| Crystal | System | Theory | Remark | Result |
|---|---|---|---|---|
| intragranular diffusion of S in bulk Cu | - | RPBE | the same calculation in r2SCAN missed its lab check | migration energy of the S–vacancy pair on Cu sites 0.64 eV |
| S diffusion along the coincidence interface of Cu(111) with β-Si3N4(0001) | lattices matched 9:1 by surface cells, in-plane rotation 0°, Si3N4 lattice strained to fit by -0.3% and -0.3% | RPBE | the same calculation in r2SCAN missed its lab check; an idealized interface | Em(S_Cu–V_Cu) along [-101] 1.73 eV; Em(S_Cu–V_Cu) along [1-21] 1.73 eV |